Computed values

HSE03+SOC predicts that the (110) surface of TaPtZn2 (space group P4mm) (4.0 Å film) (remark: doubtful) has a DOS within ~0.2 eV of E_F of 0.559 states/eV per atom. PBEsol predicts that CoNi3 (space group Imm2) has a B_0 of 233 GPa. HSE03 gives TiNb2Si6 (space group C222) an atomic volume of 14.3 Å³/atom. r²SCAN gives substitutional Cd on the Ag site in Sr5PtAg2 (space group C2/c) (12.5% Cd doping) a DOS within ~0.4 eV of E_F of 0.589 states/eV per atom. r²SCAN gives MgSbSe2Br (space group C2/m) a CBM effective mass of 0.34 m0. MGGAC predicts that the (11-20) surface of HfTiNi2 (space group R-3m) (6.2 Å slab) has a work function φ of 4.09 eV. SG4 gives Sr5N2SeS (space group Cm) an atomic volume of 25.2 Å³/atom. mBEEF gives Mg6Sc6Zr2Ti (space group Fmmm) (remark: doubtful: it includes the strain energy of another functional's geometry) an energy of mixing ΔE_mix (reference states: Mg2Sc2Zr and Mg2Sc2Ti, both in space group I4/mmm) of 2.708 meV/atom. r²SCAN+D3(BJ) predicts that Ta9AsTe17 (space group Cm) has a unit cell dimension a of 15.07 Å, a length of lattice vector b of 10.88 Å and a c-axis length of 9.401 Å. BLYP predicts that the (100) surface of Co3Si (space group I4/mmm) (5.3 Å slab) has a magnetic moment per atom of 0.78 μ_B/atom. r²SCAN predicts that ScInCrF6 (space group C2) has a largest single-site spin moment (m_max) of 3.296 μ_B. rVV10 gives Al substituting for Nb in HfNbTe4 (space group P-3m1) (1 in 4) a DOS within ~0.4 eV of E_F of 0.453 states/eV per atom. MACE-MPA-0 (machine-learned potential) gives a neutral vacancy on the Ni sublattice (next to 6 Cu, 2 Ga and 4 Ni) in Ni3Cu2Ga (space group Cmmm) (supercell size: 36 atoms, reference: pure elements) a formation energy of 1.17 eV. r²SCAN+D3(BJ)+SOC gives Ru9Ir5 (space group P3m1) a DOS within ~0.4 eV of E_F of 0.844 states/eV per atom. HISS predicts that Te substituting for Se (site 2 of 5) in Zr2Sn2S3Se5 (space group P3m1) (1 in 20) has a calculated largest energy gap near the Fermi level of 0.916 eV and a calculated HOMO-LUMO energy gap ΔE_HL of 0.916 eV. PET-MAD-S 1.6 (machine-learned potential) predicts that the (010) surface of Ga2AlP3 (space group Cc) (17.3 Å slab) has a surface energy γ of 0.95 J m⁻². PBEsol+DMFT gives Cu substituting for Mn in Y2MnGa3 (space group P63/mmc) (25% Cu) a maximum long-time d-shell magnetic moment in the paramagnetic phase of 3.193 μ_B and a largest instantaneous d-shell magnetic moment of 3.431 μ_B. PBEsol predicts that the (010) surface of Sr2IrGa2 (space group C2/m) (6.5 Å slab) has a surface energy γ of 0.89 J m⁻². rSCAN gives S substituting for I (2-fold site) in a sheet of PdTeI2 (12.5% S) (remark: doubtful) a work function φ of 6.00 eV. r²SCAN+rVV10 predicts that Ti5Mn4Co (space group P4/mmm) (remark: doubtful: it includes the strain energy of another functional's geometry) has a heat of formation of -0.23 eV per atom. r²SCAN predicts that substitutional Pd on the Au site in Au2Cu (space group I4/mmm) (1 out of 18) (remark: doubtful: the cells may differ in a second way, such as a distortion that only some of them made, so their differences needn't come from the stated change) has a unit cell dimension a of 2.841 Å and a c-axis length of 11.48 Å. vdW-DF2 gives a freestanding sheet of TaMo2Se6 (space group Cm) (2L) a DOS within ~0.2 eV of E_F of 0.443 states/eV per atom. HSE06 gives a neutral native Bi interstitial in Sr4Bi2O (space group P2_1/m) (28-atom supercell) a largest displacement magnitude among host-lattice atoms of 1.034 Å. r²SCAN predicts that CuGeAsS (space group R3m) has an atomic volume of 20.0 Å³/atom. MGGAC gives Tl2ZrCl4Br2 (space group C2/m) a calculated largest energy gap near the Fermi level of 3.545 eV and a calculated HOMO-LUMO energy gap ΔE_HL of 3.545 eV. HSE06 gives neutral Cu on the Ni site in LaNiCu2 (space group R3m) (supercell size: 32 atoms, reference: pure elements) (remark: doubtful: it includes the strain energy of another functional's geometry) a formation energy of 0.12 eV. r²SCAN gives the (001) surface of Sc2S3 (space group Fddd) (21.8 Å slab) an ionization energy of 5.73 eV. PET-OMat-S (machine-learned potential) predicts that the (110) surface of InNiGe (space group F-43m) (6.3 Å slab) has a surface energy γ of 0.83 J m⁻². PBEsol predicts that the (100) surface of TaNb2O6 (space group P4_2/mnm) (9.8 Å slab) has a calculated bandgap energy of 0.27 eV. PBEsol predicts that substitutional Pb on the Mo site in W3Mo (space group C2/m) (1 out of 8) has a DOS within ~0.4 eV of E_F of 0.494 states/eV per atom. r²SCAN+SOC predicts that the (10-10) surface of Zr3Ir2PdAl3 (space group P-62m) (18.5 Å slab) has a work function φ of 3.95 eV. HSE06 predicts that the (001) surface of Mg2GeO4 (space group Fddd) (10.8 Å slab) has an average nearest-neighbour interatomic distance of 1.821 Å, a vertical distance between the film's topmost and bottommost nuclei of 9.596 Å and a separation of the closest pair of atoms of 1.740 Å.